SevenNet-0 (machine-learned potential) predicts that a nitrogen dopant on an oxygen site in RhO2 in P42/mnm, no. 136 (1 in 16) has a substitutional energy of 3.10 eV.
SCAN gives an indium dopant on a magnesium site (16-fold site) in Mg16ScAl12 in I-43m, no. 217 (1 in 16) (remark: doubtful: it includes the strain energy of another functional's geometry) a substitutional energy of 0.02 eV.
PET-OMat-S (machine-learned potential) gives a nitrogen dopant on a carbon site in TiC in P63/mmc, no. 194 (1 in 16) a substitutional energy of -2.58 eV.
r²SCAN+D3(BJ) gives Te substituting for Sb in Ga4PAs2Sb in R3m (1 in 4) (remark: doubtful: it includes the strain energy of another functional's geometry) a substitutional energy of 0.28 eV.
PBE predicts that Bi substituting for Sn in δ-AuSn in P63/mmc (1 in 16) (remark: doubtful: it includes the strain energy of another functional's geometry) has a substitutional energy of 0.27 eV.
PBE gives a phosphorus dopant on a nitrogen site (site 2 of 4) in TiMo7N8 in P3m1, no. 156 (1 in 16) a substitutional energy of 1.82 eV.
PBE predicts that a barium dopant on a cesium site in CsCd4As3 in P4/mmm, no. 123 (1 in 4) (remark: doubtful: it includes the strain energy of another functional's geometry) has a substitutional energy of -0.43 eV.
PBE gives Au substituting for Pt in Mg3Pt2Al in Fd-3m (1 in 8) (remark: doubtful: it includes the strain energy of another functional's geometry) a substitutional energy of 0.89 eV.